PET-OMat-S (machine-learned potential) gives FeB2O4 (space group C2/c) (remark: not the ground state) a lowest optical phonon at the zone centre (negative if imaginary) of 141.8 cm⁻¹.

DFT-PBEsol predicts that AlGa5N6 (space group No. 65) ((001) plane strained biaxially by +1%) has a lowest optical phonon at the zone centre (negative if imaginary) of 142.2 cm⁻¹.

PET-OMat-S (machine-learned potential) predicts that Cu2Ti2Si2AsP (space group No. 99) has a lowest optical phonon at the zone centre (negative if imaginary) of 103.9 cm⁻¹.

DFT (r2SCAN) gives Al3InAsSb3 (space group No. 8) a lowest optical phonon at the zone centre (negative if imaginary) of 42.37 cm⁻¹.